crystal; symmetry; functional; result
Pb2Ti3O8; C2/m; r²SCAN with the gap of HSE06, with independent particles; "film k at 193 nm 1.00; film refractive index at 193 nm 2.33"
LaZnSbO; #129; r²SCAN+rVV10 with the gap of HSE06, with independent particles; "film k at 193 nm 1.95; film refractive index at 193 nm 1.44"
Cr8Rh; #139; r²SCAN, with independent particles; "film k at 193 nm 2.41; film refractive index at 193 nm 0.85; thickness giving an optical density (OD) of 3 at a wavelength of 193 nm 47 nm"
ScPt2In2; #59; r²SCAN+rVV10, with independent particles; "film k at 193 nm 2.03; film refractive index at 193 nm 1.51"
La3GaSe6; Cmc21; r²SCAN with the gap of HSE06, with independent particles; "film k at 193 nm 2.11; film refractive index at 193 nm 2.30"
rhombohedral aluminum carbide; #166; r²SCAN with the gap of HSE06, with independent particles; "film k at 193 nm 2.26; film refractive index at 193 nm 2.94"
Fe6ZnInN2; R-3m; r²SCAN, with independent particles; "film k at 193 nm 2.05; film refractive index at 193 nm 1.46; thickness giving an optical density (OD) of 3 at a wavelength of 193 nm 53 nm"
Sr4GaSn3; #25; r²SCAN, with independent particles; "film k at 193 nm 1.72; film refractive index at 193 nm 1.03"